Calculated properties

[DFT (r2SCAN)] InGaZnO4 with an amorphous structure, Zn atom (bonded to 4 O; 3.05 Å from the defect) at an O vacancy (charge +2; the missing O was bonded to 3 In and 1 Zn; nearest metals In at 2.2 Å, In at 2.4 Å, Zn at 2.5 Å, In at 2.5 Å and Zn at 3.1 Å) (remark: such values missed their lab check; a learned potential made the glass): quadrupole coupling C_Q of ⁶⁷Zn = -15.8 MHz, field-gradient asymmetry η = 0.83